Simulation summary

Q: What does revPBE give for tetragonal Sr2HfRuO6 (space group I4/m, No. 87) (+2.4% uniaxial strain along [110], other dimensions held)?
A: The DOS near E_F (about ±0.2 eV) is 0.286 states/eV per atom, the spin polarisation of the electronic states near the Fermi level is -98.82 % and the maximum spin magnetic moment on a single atom is 1.351 μB.

Task: estimate the r²SCAN+D3(BJ) result for orthorhombic ordered Mg0.25Zn0.75O (space group Amm2, No. 38) (-1.2% uniaxial strain along [010]).
Answer: strain energy per atom 0.597 meV/atom and uniaxial stress (+ tensile, − compressive) -1.338 GPa

Q: What does r2SCAN meta-GGA give for CaTiO3 (space group Amm2)?
A: The enthalpy of formation is -3.39 eV atom⁻¹.
Experimentally, CaTiO3 (Pnma) has a formation enthalpy of -1660.6 kJ/mol (298 K).

Q: What does SevenNet-l3i5 (machine-learned potential) give for rhombohedral ordered Ta0.5Nb0.5W2.5Mo0.5 (space group R3m, No. 160)?
A: The modulus of rigidity (Hill average) is 70.50 GPa, the Young's modulus E in the Hill approximation is 194.7 GPa, the elastic constant C11 is 371.0 GPa, the elastic constant C12 is 230.5 GPa, the elastic constant C13 is 219.7 GPa and the elastic constant C33 is 361.6 GPa.